DFT results

GGA-PBEsol gives Mg and Ti co-doped wurtzite Al₀.₆₇Sc₀.₃₃N (2.08% and 2.08% of cation sites, respectively) (zero stress, single Al₃₀Sc₁₆TiMgN₄₈ SQS, monodomain state) (remark: not checked against measurements) a piezoelectric coefficient e33 of 2.83 C/m², a piezoelectric coefficient e31 of -0.76 C/m², a piezoelectric coefficient e15 of -0.23 C/m² and an effective piezoelectric stress coefficient e31,f of a clamped film of -2.93 C/m².
r2SCAN+rVV10 predicts that the reaction N-H* + AlEt3 → N-AlEt2* + C2H6 (AlEt3 = triethylaluminium) on NH₂/NH-terminated amorphous Si₃N₄ (4.3 NH₂/nm², 4.3 NH/nm²) (1.16 nm² supercell) (remark: its edge-sharing tetrahedra may be unusually reactive; one patch of a glass that a learned potential made; the slab has a lower form) has a final-state (FS) bond length of the new Al–N bond of 1.78 Å.
r2SCAN+rVV10 gives the reaction O-H* + Hf(NMe2)4 → O-Hf(NMe2)3* + HNMe2 (Hf(NMe2)4 = tetrakis(dimethylamido)hafnium) at a full inhibitor layer of hexanethiol (bound by HexSH + OH* → C6H13S* + H2O; 4.2 per nm²), less one molecule per cell, on amorphous HfO₂ surface with an OH density of 6.7 nm⁻² (1.19 nm² supercell) (remark: not checked against measurements; one patch of a glass that a learned potential made; the separated products may be too high) a ΔE, separated reactants → separated products of 0.11 eV.
ωB97X-D3(BJ) predicts that the vapor-phase oxidative addition (OA) step RhCl(PF₃)₂ + HCl → RhHCl₂(PF₃)₂ has a Δ_rS(298 K, 1 bar) of -151.5 J/(mol K) and a vibrational zero-point term in Δ_rH of 8.1 kJ mol⁻¹.
optB88-vdW//rev-vdW-DF2 predicts that the reaction cyclo[C(C)CCHC(CC)CHCH]* → CCHC(CC)CHCHCC* on Ru(0001) precovered with 9.8 O per nm² (surface cell area 1.02 nm²) (remark: the same calculation in rev-vdW-DF2 missed its lab check on clean surfaces' barriers) has a coverage-induced shift of the transition-state energy from its clean-surface value, both relative to the gas phase of 3.65 eV.
r2SCAN meta-GGA predicts that the complex formed by interstitial H and a substitutional B impurity at the Ga site in wurtzite gallium(III) nitride (charge +1, Cs symmetry, local vibrational mode: the 10th highest of 13, mostly of atoms other than the defect's H and B, in a phonon gap) (remark: its lab check passed, but had no case like this) has an isotopic shift in harmonic frequency on replacing ¹⁴N with ¹⁵N at a site 1.52 Å from the defect's B of -7.5 cm⁻¹.
r2SCAN meta-GGA predicts that tetragonal Pt₂CdZn (P4/mmm, tetragonal) (remark: not checked against measurements) has a λ_ep of 0.149, a λ_tr along the a axis of 0.154, a transport electron-phonon coupling strength λ_tr for current along c of 0.154 and an ω_log of 11.1 meV.
RPBE//rev-vdW-DF2 predicts that SiHCH₃ adsorbed at the Si-terminated (011) face of MnP-structured RhSi, with axes b < a < c (remark: the same calculation in rev-vdW-DF2 missed its lab check) has a formation energy taking CH₄(g), SiH₄(g) and H₂(g) as reference states of -0.13 eV.
ωB97M-V//ωB97X-D3(BJ) gives the pre-reaction complex of the gas-phase insertion WOCl₄ + SiH₂ → WO(SiH₂Cl)Cl₃ (singlet spin state) (remark: not checked against measurements) an enthalpy relative to the separated reactants at 298 K of -82.7 kJ mol⁻¹.
r2SCAN meta-GGA gives a substitutional Ti impurity at the Si site in 4H-carborundum (P6₃mc, hexagonal) (most stable configuration of each charge state) (remark: not checked against measurements) a lowest principal value of the force dipole tensor at defect charge q = 0 (positive when it dilates the crystal) of 4.8 eV, a second-largest principal component of the elastic dipole tensor for charge state 0 (positive if the defect expands the lattice) of 8.8 eV and a largest eigenvalue of the defect force-dipole tensor at charge 0 (positive when the defect expands the lattice) of 8.8 eV.
r2SCAN+rVV10 predicts that polar orthorhombic (Pca21) HfO2 with Er on 6.25% of the cation sites and compensating vacancies on 1.56% of the O sites ((001) film at +2% biaxial strain, one quasi-random Hf30Er2O63 cell, single domain, axis 1 the long one and 3 along the polarization as counted from fluorite) (remark: not checked against measurements) has an elastic stiffness C11 of 266 GPa, an elastic stiffness C22 of 370 GPa, an elastic stiffness C33 of 357 GPa, an elastic stiffness C23 of 110 GPa, an elastic stiffness C13 of 76 GPa and an elastic stiffness C12 of 84 GPa.
As measured, GaAs (F-43m) has a defect level above the valence band of 0.1 eV (for Mn, single acceptor (0/-)). As measured, GaAs (zincblende, F-43m) has a defect level above the valence band of 112.4 meV, or 0.1124 eV (for Mn, acceptor, substitutional on Ga site, neutral acceptor hole binding energy, infrared spectroscopy). HISS predicts that a substitutional Mn impurity at the Ga site in zinc-blende gallium(III) arsenide (net magnetization 4 μB (q = 0), 5 μB (q = -1)) (remark: depends on the cell's size; this method missed its lab check) has a charge-state transition level (-1/0) referenced to the VBM of 0.12 eV and a charge-state transition level (-1/0) under the CBM of 1.60 eV.